First-principles data

We ran HSE06 on the (B_C–Ge_Si) defect complex in 4H-SiC (space group #186) (in its lowest form at each charge) (remark: not checked against measurements) and found that its transition level above valence band (0/-1) is 0.70 eV, its pressure coefficient of the transition level's height above the valence band (0/-1) is 3 meV/GPa and its pressure coefficient of the transition level's depth below the conduction band (0/-1) is -1 meV/GPa.